DFT results

Compound & Space group & Theory & Remark & ΔE_mix vs. Pmm2 In2GaAlSb4 and Pmm2 In2GaAlAs4 [meV per atom] \\
\hline
Al2 As5 Ga2 In4 Sb3 & Amm2 & r2SCAN & doubtful: it includes the strain energy of another functional's geometry & 21.41 \\
Al1 As1 Ga1 In2 Sb3 & Amm2 & PBE+D3(BJ) & - & 10.60 \\